DFT results

[r2SCAN+rVV10 on rescaled rev-vdW-DF2 geometries] outward diffusion of B at the Al-terminated RuAl(100) surface, 1.4 B atoms/nm², from its most stable site 2.15 to 4.3 Å deep to that up to 2.15 Å deep (remark: not checked against measurements): energy barrier for the entire pathway, neglecting zero-point vibrational energy = 1.20 eV
[r2SCAN+rVV10] wurtzite AlN with Ga on 16.7% of the cation sites and Gd on 16.7% of the cation sites, stress-free, one quasi-random Al32Ga8Gd8N48 cell: average Z*_Born(Al) for directions perpendicular to c = 2.61 e, Z*33(Al), mean, with axis 3 along c = 2.72 e, average Z*_Born(Ga) for directions perpendicular to c = 2.62 e, Z*33(Ga), mean, with axis 3 along c = 2.76 e, average Z*_Born(Gd) for directions perpendicular to c = 3.23 e, Z*33(Gd), mean, with axis 3 along c = 3.37 e
[ωB97X-D3(BJ)] intermediate species in the vapor-phase ligand exchange of NbF5 with Al(CH3)3 producing Nb(CH3)F4 and Al(CH3)2F, singlet spin state, old bonds retained alongside the new: Nb–F distance (bond broken in the reaction) = 2.09 angstrom, niobium-fluorine bond order from Mayer analysis for the bond that the reaction breaks = 0.38, Al–C distance (bond broken in the reaction) = 2.17 angstrom, aluminum-carbon bond order from Mayer analysis for the bond that the reaction breaks = 0.42, distance between the Nb and C atoms that become bonded in the reaction = 2.32 angstrom, Nb-C Mayer bond order (bond formed by the reaction) = 0.78
[ωB97M-V//ωB97X-D3(BJ)] gaseous Ta(NtBu)Br2, name: dibromo(tert-butylimido)tantalum: energy of the relaxed cation relative to the cation at the neutral geometry = -0.39 eV
[r2SCAN with HSE06 band edges] wurtzite AlN (space group P63mc), Au on Al's site: q_max (stable charge states) = 2 e, minimum stable charge state = -2 e
[rev-vdW-DF2] the reaction Ir(CH2CHCH2)(CO)2* → Ir(CH2CHCH2)(CO)* + CO* on Si-terminated IrSi(011) (axes b < a < c) (remark: this method puts whole depositions too far uphill): reaction energy for separately adsorbed reactants and products = -0.24 eV
[HSE06 ΔSCF on r2SCAN geometries] monoclinic hafnia, Mg incorporated on the Hf sublattice, charge -2, atom: Hf with 7 O at 2.00 to 2.30 Å, 3.2 Å from the defect (remark: such values missed their lab check, which had only other elements; the frozen core may make Hf's shifts 10 to 20% too large): change in hafnium 4f binding energy from its perfect-crystal value = -0.59 eV
[TASK] extra hydrogen atom in an interstitial position near the (001) Si/SiO2 boundary (atomistic model 2), Δz = 0.1 Å into Si from interface 2, 2 Si bonded in the +1 state, 1 Si in the -1 state (remark: one site in one model; the same calculation in HSE06 missed its lab check): Et − Ev (+1/0), Si = 0.34 eV
[rev-vdW-DF2//r2SCAN+rVV10] N2 on clean Ge(100)-p(2×2) with buckled dimers, molecular adsorption, coverage 0.78 nm⁻² (remark: the same calculation in r2SCAN+rVV10 missed its lab check): E_ads (negative for stable adsorption) = -0.13 eV
[PW6B95-D3(BJ)//ωB97X-D3(BJ)] oxidative addition reaction Ru(dmbd)(CO)2 + CH3CH2I → Ru(C2H5)(dmbd)I(CO)2 in the gas phase, dmbd: 2,3-dimethylbutadiene (remark: the same calculation in ωB97M-V missed its lab check on transition metals' reaction enthalpies): ΔH_rxn at 298 K = -91.9 kJ/mol
[ωB97X-D3(BJ)] gaseous Ga(OAc)3⁻, doublet, rearranged, anion of: tris(acetato)gallium: shortest d(Ga–O) = 1.926 angstrom
[r2SCAN meta-GGA] wurtzite ZnO containing 33.3 at.% magnesium relative to total cations, film orientation (0001), biaxial strain +1%, one Zn32Mg16O48 SQS, switching path: uniform, via layered hexagonal: Ps = ΔP/2 along the c axis = 77.7 μC cm⁻²
[B2GP-PLYP-D3(BJ)//ωB97X-D3(BJ)] gaseous Nb(NtBu)Cl, name: (tert-butylimido)chloroniobium (remark: not checked against measurements; a ground state's spin is unsure): adiabatic electron affinity Eea = 1.31 eV, E(neutral) − E(anion) at the anion's equilibrium geometry = 1.66 eV
[ωB97M(2)//PBE0-D3(BJ)] gas-phase reaction GeMe3(OMe) → GeMe3 + OMe (remark: not checked against measurements): BDE at 298 K = 396.7 kJ/mol
[r2SCAN+rVV10] OH-terminated amorphous TiO2 (4.1 OH nm⁻²), reaction O-H* + Si(nPr)(OMe)3 → O-Si(nPr)(OMe)2* + MeOH (Si(nPr)(OMe)3 = trimethoxy(propyl)silane), in-plane cell area 1.46 nm² (remark: this method missed its lab check on barriers; one patch of a glass that a learned potential made; the saddle covers only part of the step; the saddle may be that of another motion): transition-state energy relative to the adsorbed state = 0.61 eV, ΔE‡ relative to the separated reactants = -0.78 eV
[HSE06 on r2SCAN+rVV10 geometries] a free-standing (110) film of 8 cation layers cut from polar orthorhombic (Pca21) Hf0.5Zr0.5O2, polar axis c, Hf and Zr in alternate planes, at -1.5% biaxial strain, bare (remark: this method missed its lab check; the k-mesh can miss a band edge): ionisation energy I from bulk Ev (mean of top and bottom faces) = 6.83 eV
[ωB97M-V//r2SCAN+rVV10] Ga(NMe2)3 adsorbed on bare β-Ga2O3(010), coverage 0.73 per nm², reacted: split into GaC4H12N2 (on Ga and O) and C2H6N (on Ga), 1 Ga-N bond opened (remark: not checked against measurements; counts from the monomer, though the vapour can be largely dimers; the surface is metastable, as it has a lower form; other products may be lower): ΔE_ads, reactive, from the gas phase (exothermic < 0) = -5.17 eV
[ωB97X-D3(BJ)] gaseous RhF2, name: rhodium difluoride: charge on the Rh atom from Hirshfeld population analysis (HPA) = 0.62 e, Hirshfeld charge on each F atom = -0.31 e, Hirshfeld atomic spin population of rhodium = 2.50, unpaired spin population on each fluorine from Hirshfeld analysis = 0.25
[r2SCAN meta-GGA] α-Al2O3 (space group R-3c), Sb on Al's site, net spin 1 μB at charge +1 and 0 μB at charge 0 (remark: one charge is never the lowest (negative U); such energies were too low in their lab check): classical (Franck-Condon) emission energy for radiative electron capture at charge +1 = 2.33 eV, E_abs for electron photoemission to the conduction band from q = 0 (vertical) = 5.20 eV, vertical emission energy for radiative capture of a hole by the defect in charge state 0 = 1.95 eV, vertical optical ionization energy, hole to the valence band, initial charge state +1 = 4.82 eV
[harmonic transition-state theory on rev-vdW-DF2] c-[C(CHCH3)CHCHCHCH]* + O* → c-[C(CHCH2)CHCHCHCH]* + OH* on Ni(111) (remark: this method missed its lab check on barriers): 200 °C forward rate constant per site at unit coverages, log10(k/s⁻¹) = 2.3, 300 °C forward rate constant per site at unit coverages, log10(k/s⁻¹) = 4.1, 400 °C forward rate constant per site at unit coverages, log10(k/s⁻¹) = 5.5, log10 of the site-normalized backward rate constant in s⁻¹ at unit coverages, 300 °C = 3.9
[HSE06 hybrid DFT] V_O defect in the interface region of a-HfO2 on a-InGa3Zn2O8, d_int = 2.0 Å (in a-HfO2, from interface #1) (remark: one site in one model; one charge is only metastable; includes a wider rearrangement of the stack; a lower structure may be missing; this method missed its lab check): (+2/+1) charge transition level above the a-InGa3Zn2O8 VBM = 5.24 eV, (+2/0) charge transition level above the a-InGa3Zn2O8 VBM = 4.65 eV
[r2SCAN on r2SCAN+rVV10 geometries] clean Ru(0001), F atom (bonded to W, and to Ru of the surface; F-W 2.14 Å, F-surface Ru 2.22 Å) of intact adsorbed WF6, surface coverage 0.99 nm⁻²: Q_Bader of F (ground state) = -0.67 e, F Bader charge (core-hole state, incl. hole charge) = -0.04 e, ΔN_Bader of the adsorbate (core-hole state minus ground state, overestimates charge transfer) = 0.56
[r2SCAN+rVV10] amorphous Si2N2O with 1.7 NH2, 3.4 OH and 3.4 NH per nm², full inhibitor layer of (dimethylamino)trimethylsilane (bound by SiMe3(NMe2) + H* → SiC3H9* + C2H7N), 1.18 nm² cell, 2.5 molecules per nm² (remark: one patch of a glass that a learned potential made; the slab has a lower form): mean Si-O bond length to the surface = 1.66 angstrom, mean qB of the largest adsorbed fragment of each molecule = 0.85 e, dipole moment change per cell with respect to the uninhibited surface (positive end outward = positive) = 0.39 e Å
[ωB97M-V//ωB97X-D3(BJ)] gaseous ZnCl2, name: zinc dichloride (remark: not checked against measurements): adiabatic IE = 11.74 eV, EA (vertical) = 0.15 eV, adiabatic electron affinity Eea = 1.09 eV, E(neutral) − E(anion) at the anion's equilibrium geometry = 2.34 eV
[optB88-vdW//rev-vdW-DF2] Ti(N(CH3)2)3Cp adsorbed on Al-terminated Al3Ti(110) (remark: the same calculation in rev-vdW-DF2 missed its lab check): E_form vs. Ti(N(CH3)2)3Cp(g) = -1.23 eV, formation energy referenced to solid Ti and gas-phase CH4, NH3 and H2 = 7.81 eV
[r2SCAN + T-matrix and Boltzmann transport] diamond cubic silicon (space group Fd-3m), substitutional Er, 1×10²⁰ cm⁻³ defects in the -1 charge state, Er displaced from the lattice site on relaxation, without phonon–carrier scattering (remark: this method missed its lab check on dopants that give free carriers; rough, as an atom is too loosely held to be harmonic): lattice thermal conductivity at 300 K with defect scattering from the mass difference only = 63.4 W m⁻¹ K⁻¹, lattice thermal conductivity at 300 K with defect scattering from force-constant changes only = 52.5 W m⁻¹ K⁻¹
[LC-ωPBE-D3(BJ)/SMD//B3LYP-D4] the aqueous cleavage of the Si-H bond of SiF3-H by water, 3 further explicit waters, in pure water, associative path (remark: this method missed its lab check): ΔG‡(25 °C, largest rise from reactants or any earlier minimum) = 61.9 kJ/mol, log10 of the reaction rate per bond in 1/s from the Eyring equation for pure water at 25 °C = 2.0
[a mean-field microkinetic model on RPBE//rev-vdW-DF2 (worse than guessing on published processes)] Co growth on Co(0001) by thermal ALD, half-cycle A: Co(CO)3(NO), half-cycle B: H2O, doses: 10 Pa for 2 s then 100 Pa for 10 s, with 5 s purges (remark: this model missed its lab check; the model has no sink for the precursor's carbon, so any that stays limits growth; unlimited, CVD-like growth from an endless supply of gas): net Co gain per ALD cycle at a substrate temperature of 400 °C = 72 atoms/nm²
[r2SCAN+rVV10] free-standing rock-salt (Fm-3m) MgO(110) slab with 9 cation layers, unpassivated (remark: not checked against measurements): average bond length in cation layer 1 from the surface (averaged over both surfaces) = 2.038 angstrom, average bond length in cation layer 2 from the surface (averaged over both surfaces) = 2.077 angstrom, average bond length in cation layer 3 from the surface (averaged over both surfaces) = 2.096 angstrom, average bond length in cation layer 4 from the surface (averaged over both surfaces) = 2.092 angstrom, average bond length in cation layer 5 from the surface (averaged over both surfaces) = 2.094 angstrom
[dielectric-dependent range-separated hybrid r2SCAN] Mg-for-W substitution in a freestanding 2H-phase WSe2 monolayer (remark: such values missed their lab check): (+1/0) charge transition level above the VBM = 0.38 eV, (+1/0) charge transition level below the CBM = 2.20 eV, CTL (+1/0) w.r.t. vacuum = -5.39 eV, (0/−1) charge transition level above the VBM = 1.19 eV, (0/−1) charge transition level below the CBM = 1.39 eV, CTL (0/-1) w.r.t. vacuum = -4.58 eV
[ωB97M-V/C-PCM//B3LYP-D4] reaction of HBr with InCl2(H2O)–PH2 (model compound for InP) that cleaves the In–P linkage in aqueous solution, 1 M pre-complexed etchant, +3 explicit H2O, new metal-ligand bond forms first (remark: this method missed its lab check; the metal has fewer neighbors than in many solids, so may react far more easily than its film; the metal may hold too few waters; ωB97M-V's barriers on metals are below measured ones): ΔG‡(25 °C, largest rise from reactants or any earlier minimum) = 42.7 kJ/mol, log₁₀(k_TST/s⁻¹) per bond (25 °C, [preassociated etchant] = 1 M) = 5.3
[ωB97X-D3(BJ)] ligand redistribution SiCl(CH3)3(g) + AlCl3(g) → SiCl2(CH3)2(g) + Al(CH3)Cl2(g): length of the new silicon–chlorine bond in the first reaction product = 2.06 angstrom, Mayer bond order (MBO) of the newly formed Si–Cl bond in the first product = 1.15, partial atomic charge (Hirshfeld) on Si in product 1 = 0.38 e, Al-C bond length in the second product (bond formed by the reaction) = 1.93 angstrom, Mayer bond order (MBO) of the newly formed Al–C bond in the second product = 1.13, partial atomic charge of aluminum in the second product (Hirshfeld method) = 0.56 e